Calculated properties

* orthorhombic Hf1 Si8 Ti3 (Imm2): MACE-MPA-0 (machine-learned potential) formation energy per atom -0.57 eV atom⁻¹
* orthorhombic Hf1 S8 Zr3 (Pmm2): DFT (PBEsol) formation energy per atom -1.39 eV atom⁻¹
* orthorhombic Br2 F2 Sn1 (Cmmm), under biaxial strain of -1.2% in the (010) plane: rVV10 average electron effective mass 0.32 mₑ
* BaHfO2 (R3m): SevenNet-0 (machine-learned potential) (remark: without LO-TO splitting) ω_max(Γ) 553 1/cm